* Ge₄Si₃C [P3m1, no. 156], (112̄0) surface plane, 9.5 Å slab: PW91 electron affinity 4.44 eV
* Hg5SSe4 [R3m], (11-20) surface, 4.3 Å film: WC electron affinity 4.22 eV
* Si₃CGe₂ [Imm2, no. 44], (100) surface plane, 9.0 Å slab: PBEsol electron affinity 4.85 eV
* rutile magnesium fluoride [P4₂/mnm, no. 136], (110) surface plane, 16.4 Å slab: LDA electron affinity 3.36 eV